1. TiN(111), with a full layer of O in the places of the next N, and H on one O in three, C atom (bonded to H and 2 C) of intact adsorbed hexafluoroacetylacetone (enol), coverage 1.08 per nm²: RPBE ΔSCF on r2SCAN+rVV10 geometries (remark: its lab check passed, but had no case like this; an idealized termination; a bond of the surface opens) C 1s binding energy (referenced to the Fermi level, calibrated to one measured line) 284.68 eV